According to r²SCAN + Landauer transport, a symmetric Σ7 (321)[$\bar{1}$11] tilt grain boundary in NiAl (CsCl structure) decorated with S on Ni sites (with 1.09 solute atoms per square nanometre) (remark: this method missed its lab check on pure metals' clean boundaries; may not be converged) has a ΔRA relative to the clean boundary of 0.255 fΩ m², a specific resistance of 0.994 fΩ m², a mean electron reflection probability of 50.9 % and a Landauer–Büttiker conductance per unit area of 0.5123 ×10¹⁵ S/m².
According to PBEsol + Landauer transport, Si-doped Σ5 (310)[001] symmetric tilt grain boundary in fcc Cu (Cu-site substitution, solute areal density 4.95 nm⁻²) (remark: the same calculation in r2SCAN missed its lab check on pure metals' clean boundaries; may not be converged) has a ΔRA relative to the clean boundary of 0.253 fΩ m², a specific resistance of 0.404 fΩ m², a mean electron reflection probability of 31.7 % and a Landauer–Büttiker conductance per unit area of 0.7833 ×10¹⁵ S/m².
At the LAK + Landauer transport level, Zn solute at the (10$\bar{1}$1)[1$\bar{2}$10] STGB in hcp Ru (Ru-site substitution, solute areal density 7.6 nm⁻²) (remark: the same calculation in r2SCAN missed its lab check on pure metals' clean boundaries; may not be converged) shows a ΔRA relative to the clean boundary of 0.197 fΩ m², a specific resistance of 0.485 fΩ m², a mean electron reflection probability of 44.1 % and a Landauer–Büttiker conductance per unit area of 0.9092 ×10¹⁵ S/m².
According to LAK + Landauer transport, Ag at the Σ5 (210)[001] symmetric tilt grain boundary in bcc Mo (substituting for Mo, 1.13 solute atoms per nm²) (remark: the same calculation in r2SCAN missed its lab check on pure metals' clean boundaries; may not be converged) has a ΔRA relative to the clean boundary of 0.071 fΩ m², a specific resistance of 1.06 fΩ m², a mean electron reflection probability of 55.3 % and a Landauer–Büttiker conductance per unit area of 0.5209 ×10¹⁵ S/m².